DFT results

Ge4Sn2S3Te3 (P3m1)
functional: DFT (r2SCAN)
formation energy: -0.13 eV/atom

Pd2Pt2Si (Cmmm)
functional: PBEsol+DMFT
largest lasting moment of a d shell in the paramagnet: 0.029 μB
largest instantaneous moment of a d shell: 0.736 μB
mass enhancement of the quasiparticles: 1.024

tetragonal Ni9 Sb2 Zn1 (I4/mmm), I4/mmm order with 56% unlike pairs
functional: PBEsol+DMFT
largest lasting moment of a d shell in the paramagnet: 0.136 μB
largest instantaneous moment of a d shell: 0.984 μB
mass enhancement of the quasiparticles: 1.655

tetragonal Fe2 Ru1 V1 (P4/mmm)
functional: DFT (PBEsol)
volume: 11.7 Å³/atom

monoclinic Cr1 N4 Sc3 (P2/c)
functional: PET-OMat-S (machine-learned potential)
remark: not the ground state
shear modulus (Hill average): 148.3 GPa
Young's modulus (Hill average): 360.5 GPa
Poisson's ratio (Hill average): 0.215
longitudinal speed of sound in a polycrystal: 9.349 km/s
transverse speed of sound in a polycrystal: 5.631 km/s
elastic Debye temperature: 839.2 K

tetragonal Al3 Cu2 Pd1 (P4/mmm), -1.6% biaxial strain in the (001) plane
functional: DFT (r2SCAN)
strain normal to the (001) plane: 3.093 %

rhombohedral Mo3 Sn2 V3 (R$\bar{3}$)
functional: HSE12
volume: 15.4 Å³/atom

Ti3NbCoAl5 (P4mm)
functional: DFT (r2SCAN)
density of states within about 0.2 eV of the Fermi level: 0.683 states/eV per atom

rhombohedral Br6 Mg2 Mn1 (R$\bar{3}$)
functional: r2SCAN+rVV10
volume: 26.5 Å³/atom

trigonal As2 Cs3 K2 Rb1 (P3m1)
functional: PBEsol+D3(BJ)
remark: doubtful: it includes the strain energy of another functional's geometry
formation energy: -0.35 eV/atom

tetragonal O6 Ta2 V1 (P4$_{2}$/mnm), +1% biaxial strain in the (001) plane
functional: DFT (PBEsol)
remark: not the ground state
computed band gap: 0.00 eV

WZnSi2 (I-4m2)
functional: DFT (r2SCAN)
remark: without LO-TO splitting
highest zone-center phonon: 288 cm-1

C4F12O5Sb2 (C2/c)
functional: PET-MAD-S 1.6+D3(BJ) (machine-learned potential)
lowest optical phonon at the zone centre (negative if imaginary): 36.20 cm⁻¹

tetragonal Ge1 P1 Ru2 Y1 (I4mm)
functional: DFT (r2SCAN)
lattice constant a: 4.124 Å
lattice constant c: 9.729 Å
density: 7.920 g/cm³
mean distance to the nearest neighbour: 2.501 Å

Au3Sn (I4/mmm)
functional: DFT (r2SCAN)
remark: doubtful: two programs disagree under PBEsol
density: 15.43 g/cm³

orthorhombic Al6 Mo1 Nb1 (Cmmm)
functional: hybrid DFT (HSE06)
remark: doubtful: it includes the strain energy of another functional's geometry
formation energy: -0.41 eV/atom

tetragonal Ag1 Hf1 Mg1 Y1 (P4mm), on the lattice of MgHfZrAg
functional: revTPSS
reflectance at 589 nm: 62.87 %
refractive index at 589 nm: 2.736
extinction coefficient at 589 nm: 3.939
refractive index at 193 nm: 1.077
extinction coefficient at 193 nm: 1.779

tetragonal Ga3 Mn1 Y2 Zn4 (P$\bar{4}$m2)
functional: DFT (PBEsol)
transverse speed of sound in a polycrystal: 2.563 km/s
elastic Debye temperature: 328.1 K

CuHf2Sb3 (P-4m2)
functional: hybrid DFT (HSE06)
remark: doubtful: it includes the strain energy of another functional's geometry
formation energy: -0.45 eV/atom

Mg5RhZn (P4/mmm)
functional: PET-OMAD-S (machine-learned potential)
remark: without LO-TO splitting
highest zone-center phonon: 297 cm-1

Co3Ni5Ge4 (P3m1)
functional: DFT (r2SCAN)
remark: doubtful: a missing or small moment may come from starting with too little spin, or none
formation energy: -0.13 eV/atom

C26H26S2 (P-1)
functional: r2SCAN+D3(BJ)
computed smallest direct gap: 2.547 eV

Li2PbSnS2Se2 (P2), +1.5% biaxial strain in the (001) plane, other dimensions held
functional: PET-OMat-S (machine-learned potential)
remark: doubtful
energy relative to the unstrained cell: 2.830 meV/atom
mean in-plane stress, positive in tension: 0.783 GPa

TlCu3Se2 (C2/m), +3% biaxial strain in the (001) plane, other dimensions held
functional: DFT (r2SCAN)
energy relative to the unstrained cell: 10.59 meV/atom
mean in-plane stress, positive in tension: 2.597 GPa